Computed values

According to PBE0-D3(BJ) on r2SCAN+rVV10 geometries, the reaction Si-O + HCl → Si-Cl + H-O of one molecule with one Si-O bond in borophosphosilicate glass with three B and two P to 14 Si (modelled as Si28B6P4O75) (lowest found in a search over such bonds) (remark: the same calculation in r2SCAN+rVV10 missed its lab check on reaction energies; the glass is a bond-switching model) has a reaction energy (from the free gas and the empty glass, negative if favourable) of -0.27 eV.